Simulation summary

1. substitutional Cl_Ti at the coincidence-site interface of C54-structure TiSi2(001) with TiN(111) terminated by N, lowest-energy site, 1 solute per 1.38 nm², 7:19 surface-cell match, 4.2° rotation, TiN strained -3.1% and -3.6%, a < b < c setting: r2SCAN (remark: an idealized interface, with no sites tried inside the TiN) distance from the Cl solute to the nearest Si atom 2.16 Å, distance from the Cl solute to the nearest N atom 2.84 Å, q_Bader of the Cl solute -0.86 e, Voronoi cell volume of the Cl solute 17.5 Å3